Relaxed structures from a DFT study of Ca on Ga's site at the threading screw (c-type) dislocation in GaN (P63mc)

They can include metastable forms and reference structures, such as a clean host or a free molecule. Learned potentials proposed many of the starting structures, and made any amorphous part.

The defect in the dipole's cell (CaGa335N336, net moment 1 μB), relaxed in r2SCAN:
672
Lattice="17.5781 -19.2567 2.5678 20.6375 19.2567 -2.5087 0 0 10.3674" pbc="T T T"
N 15.38 13.3 -1.405
N 16.968 10.532 -1.345
N 23.314 10.563 -1.299
N 24.894 13.333 -1.288
N 20.141 10.551 -1.244
N 18.545 13.314 -1.195
N 21.721 13.325 -1.161
N 20.112 16.086 -0.951
N 23.289 16.096 -0.99
Ga 13.751 8.694 -0.924
Ga 26.521 8.738 -0.873
Ga 15.347 11.45 -0.81
Ga 15.346 5.947 -0.662
Ga 24.928 5.986 -0.662
Ga 16.943 8.7 -0.688
Ga 23.332 8.728 -0.66
Ga 24.924 11.482 -0.726
Ga 20.138 8.715 -0.597
Ga 18.537 11.458 -0.623
Ga 21.732 11.471 -0.596
Ga 16.931 14.212 -0.582
Ga 18.544 5.962 -0.509
Ga 21.737 5.977 -0.507
Ga 20.126 14.215 -0.464
Ga 23.32 14.225 -0.508
Ga 16.956 3.212 -0.328
Ga 20.147 3.224 -0.276
Ga 23.329 3.242 -0.337
N 4.253 3.24 -0.25
Ga 18.514 16.964 -0.247
Ga 21.7 16.968 -0.226
Ga 12.198 0.463 0.02
Ga 15.387 0.468 -0.009
Ga 18.573 0.471 0.004
Ga 21.748 0.483 0.013
Ga 24.899 0.516 -0.019
N 32.961 3.313 -0.027
N 7.496 3.229 0.058
N 9.262 0.39 0.235
Ga 2.638 2.288 0.234
Ga 23.385 -2.266 0.378
Ga 5.829 2.286 0.354
Ga 34.486 2.301 0.392
N 28.257 -3.165 0.471
Ga 13.826 -2.28 0.483
N 9.052 5.947 0.499
N 31.231 5.978 0.505
Ga 26.572 -2.249 0.613
Ca 31.292 1.913 0.584
N 29.47 3.289 0.725
N 10.62 8.699 0.689
Ga 24.979 -5.021 0.777
N 8.946 -3.14 0.779
N 10.74 3.212 0.805
N 29.656 8.745 0.752
N 7.428 -5.918 0.925
Ga 12.243 -5.017 0.912
Ga 10.633 -2.24 0.94
Ga 9.051 2.384 0.871
Ga 7.393 5.03 0.871
Ga 32.89 5.021 0.854
N 12.222 5.941 0.967
N 28.05 6.007 0.965
N 13.793 8.692 1.032
Ga 10.65 -7.762 1.15
Ga 26.566 -7.791 1.074
N 31.378 -3.16 1.123
Ga 8.985 7.774 1.145
N 26.477 8.75 1.081
N 15.391 11.437 1.143
Ga 28.154 -5.006 1.174
N 24.895 11.505 1.228
N 5.811 -3.16 1.317
N 15.373 5.918 1.295
N 24.902 5.96 1.292
N 16.966 8.684 1.266
N 23.313 8.724 1.293
N 18.555 11.46 1.329
Ga 29.74 -7.795 1.435
Ga 9.062 -4.978 1.368
N 13.802 3.136 1.435
N 26.475 3.174 1.368
Ga 10.583 5.021 1.387
Ga 29.701 5.043 1.368
N 18.554 5.931 1.445
N 21.732 5.947 1.447
N 20.14 8.704 1.356
N 21.725 11.481 1.357
N 16.978 14.218 1.369
N 23.306 14.256 1.446
Ga 7.477 -7.763 1.507
N 34.511 -3.159 1.509
Ga 29.765 -2.183 1.538
Ga 12.164 7.782 1.531
N 20.138 14.237 1.489
N 16.974 3.165 1.629
N 23.329 3.182 1.619
Ga 28.109 7.83 1.569
Ga 13.758 10.53 1.637
Ga 31.33 -5.034 1.666
N 7.16 -0.368 1.664
N 28.306 0.383 1.68
N 20.154 3.178 1.679
Ga 26.519 10.579 1.726
N 18.55 16.997 1.705
N 21.712 17.004 1.728
Ga 5.875 -5.026 1.788
N 4.16 -0.388 1.807
Ga 26.534 5.066 1.834
Ga 15.348 7.779 1.834
Ga 15.371 13.25 1.827
Ga 7.395 -2.25 1.891
N 1.015 -0.407 1.853
N 36.05 -0.403 1.918
N 32.812 -0.304 1.862
N 15.416 0.396 1.947
N 24.986 0.41 1.942
Ga 28.153 2.355 1.87
Ga 13.752 5.025 1.864
Ga 24.932 7.816 1.859
Ga 16.952 10.523 1.885
Ga 23.334 10.563 1.931
Ga 24.927 13.325 1.94
N 29.61 -0.233 2.012
N 12.251 0.291 1.975
N 18.592 0.419 1.96
N 21.78 0.425 1.969
Ga 18.546 7.788 1.995
Ga 21.74 7.804 2.004
Ga 20.142 10.544 1.986
Ga 18.547 13.281 2.032
Ga 32.897 -2.258 2.136
Ga 12.23 2.22 2.051
Ga 16.951 5.04 2.095
Ga 23.34 5.061 2.091
Ga 21.734 13.303 2.067
Ga 4.246 -2.277 2.189
N 2.618 2.352 2.19
Ga 20.147 5.051 2.163
Ga 23.32 16.06 2.237
N 15.443 -16.028 2.313
N 18.624 -16.022 2.253
N 17.018 -2.334 2.278
N 20.211 -2.325 2.259
N 23.413 -2.325 2.336
Ga 8.803 0.345 2.31
Ga 15.382 2.288 2.315
Ga 24.939 2.317 2.288
N 5.804 2.381 2.303
Ga 20.128 16.043 2.276
N 13.838 -2.358 2.434
Ga 18.564 2.3 2.396
Ga 21.751 2.309 2.397
N 34.419 2.364 2.366
N 17.008 -13.283 2.507
N 20.214 -13.283 2.512
N 18.616 -5.067 2.484
N 21.812 -5.063 2.53
N 18.611 -10.545 2.608
N 17.015 -7.804 2.632
N 20.214 -7.805 2.615
N 15.42 -5.075 2.586
N 26.646 -2.346 2.588
Ga 2.595 0.463 2.59
Ga 5.713 0.475 2.585
N 13.81 -13.251 2.668
N 23.425 -13.291 2.69
N 15.412 -10.535 2.69
N 21.816 -10.546 2.683
N 25.009 -5.054 2.731
Ga 17.007 -0.451 2.699
Ga 20.185 -0.445 2.7
Ga 23.373 -0.435 2.724
Ga 26.574 -0.434 2.743
Ga 34.466 0.465 2.677
Ga 37.646 0.457 2.668
Ga 17.035 -16.976 2.809
N 13.814 -7.807 2.801
N 23.413 -7.803 2.751
Ga 13.846 -0.457 2.752
N 8.965 2.272 2.828
N 7.421 5.059 2.825
N 32.843 5.106 2.826
N 25.015 -10.556 2.912
N 12.2 -10.523 2.922
N 12.233 -5.084 2.864
N 10.679 -2.417 2.9
Ga 31.377 0.611 2.89
N 31.143 2.47 2.89
N 26.6 -7.808 3.028
Ga 18.616 -3.199 2.977
Ga 21.801 -3.191 3.01
Ga 4.2 3.212 2.977
Ga 15.418 -14.219 3.128
Ga 18.608 -14.22 3.062
Ga 21.793 -14.221 3.147
N 10.609 -7.76 3.107
N 28.198 -5.079 3.13
Ga 15.444 -3.206 3.068
Ga 10.716 -0.532 3.107
N 9.03 7.763 3.103
Ga 17.016 -11.466 3.241
Ga 20.201 -11.466 3.24
Ga 17.028 -5.956 3.205
Ga 20.207 -5.952 3.18
Ga 24.995 -3.173 3.18
Ga 15.433 -8.709 3.347
Ga 18.613 -8.71 3.257
Ga 21.795 -8.709 3.321
Ga 23.388 -5.946 3.305
N 9.009 -4.984 3.328
Ga 7.376 3.178 3.271
Ga 32.831 3.239 3.271
N 10.627 4.969 3.349
N 29.616 5.059 3.331
Ga 13.834 -11.45 3.397
Ga 23.382 -11.471 3.4
N 29.786 -7.805 3.392
Ga 13.853 -5.968 3.388
Ga 12.302 -3.235 3.367
Ga 24.971 -8.719 3.532
N 7.432 -7.745 3.464
N 29.916 -2.493 3.468
N 12.205 7.748 3.489
N 28.062 7.816 3.525
Ga 12.239 -8.695 3.579
Ga 26.552 -5.964 3.594
N 31.416 -5.09 3.615
N 13.792 10.522 3.593
Ga 10.652 -11.459 3.697
Ga 10.655 -5.926 3.732
N 5.843 -4.975 3.746
Ga 28.181 -3.254 3.685
Ga 8.978 5.921 3.723
Ga 31.281 5.965 3.721
N 26.485 10.575 3.681
N 7.427 -2.167 3.849
N 27.966 2.264 3.827
N 13.798 4.984 3.822
N 26.462 5.047 3.791
N 15.379 7.76 3.79
N 24.897 7.806 3.814
N 16.969 10.529 3.838
N 15.381 13.291 3.779
Ga 9.064 -8.684 3.913
Ga 28.15 -8.72 3.861
Ga 29.661 3.224 3.948
N 18.556 7.777 3.948
Ga 10.572 8.692 3.917
N 20.143 10.547 3.939
N 23.314 10.564 3.885
N 24.894 13.334 3.895
Ga 29.751 -5.977 4.019
Ga 9.078 -3.16 3.984
N 12.242 2.178 3.996
Ga 10.564 3.136 3.997
N 16.969 5.011 4.049
N 23.308 5.04 4.044
N 21.728 7.793 3.957
Ga 29.702 8.733 3.98
N 18.553 13.302 3.985
N 21.723 13.323 4.022
N 32.995 -2.271 4.076
N 4.253 -2.23 4.144
Ga 29.702 -0.726 4.124
N 20.142 5.026 4.117
Ga 7.477 -5.923 4.152
N 24.872 2.282 4.24
Ga 12.154 5.927 4.195
Ga 28.105 5.99 4.183
N 20.117 16.08 4.232
N 23.291 16.095 4.193
N 15.384 2.247 4.269
Ga 13.75 8.692 4.26
Ga 26.519 8.74 4.311
Ga 31.399 -3.309 4.373
N 18.56 2.265 4.35
N 21.728 2.275 4.35
Ga 15.347 11.444 4.374
Ga 5.894 -3.172 4.542
N 2.642 0.503 4.542
N 5.846 0.536 4.518
Ga 15.345 5.946 4.522
Ga 24.923 5.991 4.52
Ga 16.943 8.698 4.496
Ga 23.33 8.729 4.523
Ga 24.924 11.482 4.458
N 34.493 0.488 4.634
N 37.671 0.493 4.621
Ga 26.504 3.26 4.583
Ga 20.138 8.714 4.586
Ga 18.54 11.451 4.56
Ga 21.732 11.469 4.587
Ga 16.942 14.192 4.598
Ga 34.533 -3.24 4.725
N 13.777 -0.505 4.708
N 16.978 -0.489 4.653
N 20.158 -0.482 4.654
N 23.31 -0.481 4.676
N 26.388 -0.483 4.699
Ga 13.743 3.198 4.658
Ga 18.543 5.962 4.674
Ga 21.734 5.978 4.676
Ga 20.129 14.209 4.72
Ga 23.321 14.224 4.675
N 17.001 -16.914 4.767
N 31.281 0.327 4.784
Ga 23.323 3.245 4.845
N 18.6 -3.224 4.932
Ga 7.504 -0.401 4.903
Ga 27.991 0.528 4.89
N 4.249 3.24 4.934
Ga 16.954 3.212 4.856
Ga 20.143 3.225 4.907
Ga 18.518 16.952 4.935
N 18.603 -14.173 5.017
N 15.393 -3.228 5.024
N 21.802 -3.224 4.966
Ga 4.255 -0.447 5.04
Ga 21.703 16.965 4.957
N 15.403 -14.173 5.086
N 21.8 -14.167 5.101
N 20.211 -5.964 5.134
N 25.007 -3.225 5.139
Ga 1.054 -0.459 5.082
Ga 32.927 -0.533 5.091
Ga 36.084 -0.47 5.143
N 10.463 -0.402 5.088
N 17.006 -11.438 5.195
N 20.207 -11.438 5.193
N 18.609 -8.701 5.211
N 17.006 -5.962 5.159
Ga 12.197 0.463 5.203
Ga 15.384 0.468 5.175
Ga 18.567 0.471 5.188
Ga 21.735 0.484 5.195
Ga 24.87 0.517 5.17
N 7.495 3.228 5.242
N 32.832 3.237 5.25
N 15.406 -8.696 5.301
N 21.813 -8.706 5.275
N 13.796 -5.955 5.344
N 23.415 -5.968 5.262
N 12.167 -3.2 5.33
N 23.408 -11.452 5.354
N 13.805 -11.426 5.352
N 9.262 0.39 5.418
Ga 2.632 2.289 5.417
Ga 15.405 -16.051 5.539
Ga 18.598 -16.048 5.482
N 12.198 -8.69 5.536
N 25.011 -8.725 5.488
Ga 17.007 -2.282 5.507
Ga 20.192 -2.278 5.487
Ga 5.827 2.286 5.537
N 26.608 -5.973 5.552
N 28.221 -3.203 5.642
Ga 23.375 -2.266 5.559
Ga 34.472 2.269 5.582
Ga 17.009 -13.299 5.735
Ga 20.192 -13.296 5.74
N 10.604 -11.444 5.655
N 10.59 -5.926 5.692
Ga 18.61 -5.033 5.714
Ga 13.825 -2.28 5.667
N 9.051 5.945 5.683
N 31.225 5.979 5.68
Ga 18.606 -10.543 5.838
N 28.196 -8.734 5.818
Ga 20.203 -7.788 5.846
Ga 15.426 -5.034 5.817
Ga 21.794 -5.031 5.759
Ga 26.548 -2.248 5.781
Ga 13.831 -13.287 5.887
Ga 23.375 -13.305 5.916
Ga 15.425 -10.538 5.92
Ga 21.791 -10.545 5.912
N 9.018 -8.687 5.869
Ga 17.019 -7.787 5.863
Ga 31.282 2.299 5.925
N 29.59 3.212 5.912
N 10.618 8.694 5.873
N 29.655 8.74 5.937
Ga 13.833 -7.784 6.031
Ga 23.387 -7.792 5.98
N 29.789 -5.964 5.976
Ga 24.972 -5.027 5.959
N 8.946 -3.139 5.963
N 10.739 3.211 5.989
Ga 24.975 -10.562 6.14
Ga 12.238 -10.534 6.148
N 7.428 -5.917 6.109
Ga 12.243 -5.017 6.096
Ga 10.633 -2.239 6.124
Ga 9.05 2.384 6.055
Ga 7.392 5.029 6.055
Ga 32.879 5.05 6.054
N 28.061 5.974 6.14
N 12.222 5.939 6.151
N 13.793 8.689 6.216
Ga 10.65 -7.761 6.334
Ga 26.561 -7.799 6.256
N 31.376 -3.177 6.305
Ga 8.983 7.772 6.329
N 26.484 8.738 6.266
N 15.392 11.427 6.327
Ga 28.136 -5.034 6.353
N 24.898 11.501 6.413
N 5.812 -3.16 6.501
N 26.506 3.173 6.545
Ga 29.712 5.043 6.533
N 15.373 5.916 6.479
N 24.907 5.955 6.477
N 16.966 8.68 6.45
N 20.142 8.701 6.54
N 23.316 8.721 6.478
N 18.559 11.45 6.513
N 21.727 11.478 6.541
Ga 29.738 -7.802 6.619
Ga 9.062 -4.978 6.551
N 13.801 3.135 6.619
Ga 10.582 5.02 6.571
N 18.555 5.93 6.629
N 21.734 5.946 6.631
N 16.989 14.19 6.55
N 23.308 14.254 6.63
Ga 7.477 -7.762 6.691
N 34.531 -3.193 6.679
Ga 29.69 -2.274 6.67
Ga 12.163 7.78 6.715
Ga 28.114 7.813 6.748
N 20.14 14.232 6.673
N 7.162 -0.368 6.848
N 16.974 3.164 6.813
N 23.336 3.184 6.802
Ga 13.757 10.526 6.821
Ga 31.326 -5.049 6.85
N 28.192 0.364 6.872
N 20.156 3.178 6.863
Ga 26.523 10.573 6.909
N 18.547 16.985 6.889
N 21.713 17.001 6.911
Ga 5.875 -5.026 6.972
N 1.023 -0.41 7.037
N 4.163 -0.389 6.99
N 32.921 -0.419 7.039
Ga 28.155 2.309 7.039
Ga 13.752 5.024 7.048
Ga 26.536 5.059 7.02
Ga 15.348 7.777 7.018
Ga 24.934 7.813 7.043
Ga 15.372 13.241 7.01
Ga 7.395 -2.249 7.074
N 36.071 -0.417 7.103
N 15.414 0.395 7.131
N 18.589 0.419 7.144
N 24.959 0.417 7.134
Ga 16.954 10.518 7.069
Ga 23.336 10.56 7.114
Ga 24.929 13.322 7.123
N 29.43 -0.324 7.232
N 12.251 0.29 7.159
N 21.771 0.426 7.153
Ga 12.23 2.219 7.236
Ga 18.547 7.787 7.179
Ga 21.742 7.803 7.188
Ga 20.146 10.539 7.17
Ga 18.554 13.269 7.218
Ga 32.919 -2.33 7.317
Ga 16.952 5.039 7.279
Ga 20.148 5.05 7.348
Ga 23.342 5.061 7.275
Ga 21.736 13.301 7.251
N 18.613 -16.02 7.437
Ga 4.247 -2.277 7.372
N 20.207 -2.325 7.443
N 2.623 2.352 7.372
Ga 23.321 16.059 7.42
N 15.404 -16.022 7.495
N 17.017 -2.334 7.462
N 23.404 -2.323 7.519
Ga 8.804 0.345 7.493
Ga 15.382 2.288 7.499
Ga 24.946 2.32 7.469
N 34.468 2.333 7.536
N 5.806 2.381 7.487
Ga 20.13 16.04 7.459
N 13.837 -2.358 7.618
Ga 18.565 2.3 7.58
Ga 21.754 2.31 7.58
N 17.002 -13.285 7.691
N 20.212 -13.284 7.695
N 18.613 -5.068 7.668
N 21.808 -5.064 7.713
N 13.797 -13.275 7.845
N 18.609 -10.546 7.791
N 17.012 -7.808 7.816
N 20.212 -7.806 7.799
N 15.419 -5.076 7.77
N 26.625 -2.346 7.762
Ga 2.599 0.463 7.774
Ga 5.715 0.475 7.769
Ga 31.36 0.452 7.793
Ga 37.656 0.453 7.85
N 23.424 -13.293 7.874
N 15.406 -10.543 7.874
N 21.814 -10.548 7.866
N 23.41 -7.806 7.935
N 25.001 -5.058 7.915
Ga 13.845 -0.457 7.936
Ga 17.005 -0.452 7.883
Ga 20.18 -0.444 7.885
Ga 23.361 -0.433 7.908
Ga 26.547 -0.431 7.901
Ga 34.488 0.439 7.876
N 31.265 2.352 7.939
Ga 17.017 -16.97 7.988
N 13.813 -7.809 7.985
N 12.232 -5.086 8.048
N 8.966 2.272 8.011
N 7.422 5.06 8.008
N 32.842 5.106 7.992
N 25.012 -10.561 8.096
N 12.199 -10.529 8.106
N 10.679 -2.418 8.084
Ga 18.605 -14.219 8.246
N 26.592 -7.821 8.211
Ga 18.614 -3.2 8.161
Ga 21.796 -3.192 8.194
Ga 4.203 3.213 8.16
Ga 15.416 -14.221 8.318
Ga 21.791 -14.222 8.331
N 10.609 -7.764 8.291
N 28.174 -5.114 8.31
Ga 15.443 -3.207 8.252
Ga 10.716 -0.533 8.291
N 9.031 7.764 8.287
Ga 17.015 -11.468 8.425
Ga 20.199 -11.466 8.424
Ga 18.612 -8.712 8.441
Ga 17.027 -5.958 8.389
Ga 20.205 -5.953 8.364
Ga 24.984 -3.175 8.36
Ga 32.917 3.225 8.439
Ga 15.431 -8.714 8.531
Ga 21.793 -8.71 8.504
Ga 23.382 -5.949 8.489
N 9.009 -4.986 8.512
Ga 7.377 3.179 8.454
N 10.628 4.97 8.533
N 29.63 5.057 8.49
Ga 13.83 -11.459 8.581
Ga 23.38 -11.474 8.584
N 29.783 -7.815 8.575
N 7.432 -7.748 8.648
Ga 13.853 -5.969 8.572
Ga 12.302 -3.236 8.551
N 29.863 -2.614 8.591
Ga 24.966 -8.726 8.717
N 12.205 7.75 8.673
N 28.066 7.809 8.704
Ga 12.239 -8.698 8.763
Ga 26.535 -5.982 8.782
N 31.412 -5.116 8.798
N 13.792 10.525 8.777
Ga 10.651 -11.457 8.884
Ga 10.655 -5.928 8.916
N 5.843 -4.976 8.93
Ga 28.129 -3.298 8.871
Ga 8.979 5.922 8.907
Ga 31.297 5.958 8.917
N 26.487 10.573 8.864
Ga 28.146 -8.726 9.045
N 7.427 -2.168 9.033
N 27.976 2.232 8.994
N 13.798 4.985 9.006
N 26.476 5.035 8.978
N 15.379 7.761 8.974
N 24.9 7.801 8.997
Ga 9.063 -8.687 9.097
N 18.556 7.777 9.132
N 21.729 7.793 9.141
Ga 10.572 8.694 9.101
Ga 29.743 -5.988 9.201
Ga 9.078 -3.161 9.168
Ga 29.673 -0.855 9.192
N 12.243 2.178 9.18
Ga 10.565 3.136 9.181
Ga 29.59 3.283 9.181
N 16.97 5.011 9.233
N 23.313 5.036 9.228
Ga 29.704 8.731 9.164
Ga 7.477 -5.924 9.336
N 33.011 -2.369 9.254
N 4.253 -2.231 9.328
N 20.145 5.026 9.301
N 24.884 2.279 9.421
Ga 12.155 5.928 9.378
Ga 28.107 5.994 9.385
N 15.386 2.247 9.453
N 18.563 2.265 9.534
N 21.734 2.273 9.533
Ga 31.377 -3.334 9.553
N 31.254 -0.003 9.629
Ga 5.894 -3.172 9.726
N 2.64 0.501 9.727
N 5.846 0.536 9.702
N 16.982 -0.488 9.838
N 20.168 -0.481 9.839
N 34.455 0.462 9.833
N 37.663 0.487 9.805
Ga 13.744 3.199 9.841
Ga 26.507 3.255 9.783
N 17.015 -16.918 9.944
Ga 34.547 -3.277 9.917
N 13.779 -0.505 9.892
N 23.335 -0.48 9.862
N 26.457 -0.471 9.875
N 18.603 -3.224 10.116
Ga 7.504 -0.402 10.087
Ga 28.016 0.574 10.098
N 18.604 -14.173 10.201
N 15.395 -3.227 10.208
N 21.809 -3.222 10.151
Ga 32.9 -0.624 10.218
Ga 4.254 -0.448 10.224
N 15.402 -14.177 10.274
N 21.801 -14.166 10.285
N 17.007 -5.962 10.343
N 20.213 -5.962 10.318
N 25.025 -3.214 10.324
Ga 1.05 -0.462 10.265
Ga 36.071 -0.476 10.326
N 10.464 -0.403 10.272
N 17.006 -11.438 10.378
N 20.208 -11.437 10.377
N 18.61 -8.701 10.394
N 23.42 -5.964 10.446
N 23.41 -11.45 10.538
N 13.806 -11.43 10.534
N 15.406 -8.696 10.484
N 21.815 -8.704 10.459
N 13.797 -5.956 10.528
N 12.167 -3.2 10.514
Ga 15.429 -16.059 10.726
Ga 18.606 -16.049 10.665
N 12.199 -8.692 10.719
N 25.014 -8.721 10.674
N 26.619 -5.961 10.742
Ga 17.009 -2.281 10.691
Ga 20.197 -2.278 10.671
N 10.606 -11.451 10.841
Ga 17.01 -13.299 10.921
Ga 20.193 -13.295 10.925
N 10.59 -5.926 10.875
Ga 18.612 -5.032 10.898
Ga 21.798 -5.03 10.943
Ga 18.607 -10.543 11.022
N 28.198 -8.731 11.002
Ga 17.019 -7.787 11.047
Ga 20.204 -7.787 11.03
Ga 15.427 -5.034 11
Ga 13.83 -13.29 11.083
Ga 23.376 -13.304 11.1
Ga 15.425 -10.539 11.104
Ga 21.792 -10.544 11.096
N 9.019 -8.689 11.053
Ga 13.833 -7.785 11.215
Ga 23.389 -7.789 11.164
N 29.793 -5.957 11.159
Ga 24.977 -10.558 11.325
Ga 12.24 -10.536 11.333
